Simulation summary

| compound | space group | system | functional | result |
|---|---|---|---|---|
| tetragonal ordered AlP0.75As0.25 | P-4m2, No. 115 | -0.8% axial strain in the [100] direction | OFR2 | energy relative to the unstrained structure 0.565 meV per atom; axial stress under uniaxial loading (tensile positive) -0.998 GPa |
| monoclinic C3CrNbV | C2, No. 5 | - | LDA | magnetization M 0.1 μB per atom |